P on Si's site with added H near the interface of nitrided SiO2 on the polar faces of 4H-SiC, 5.8 Å into the 4H-SiC from interface 1, the Si face, (0001), of 4H-SiC against nitrided SiO2 by HSE06 (remark: one site in one model; not checked against measurements) → ΔEb (positive if bound) with respect to H_i 4.9 Å deep in the 4H-SiC, EF at midgap(4H-SiC) 0.05 eV, binding energy (positive if bound) relative to interstitial H 4.9 Å into the 4H-SiC, Fermi level at the CBM of 4H-SiC 0.48 eV